{"formula": "orthorhombic Li2Sr2AsP", "sg": "Pmc21", "xc": "HSE06", "remark": "doubtful: it includes the strain energy of another functional's geometry", "energy of mixing ΔE_mix (reference states: LiSrAs and LiSrP, both in space group Pnma) [meV/atom]": 3.125}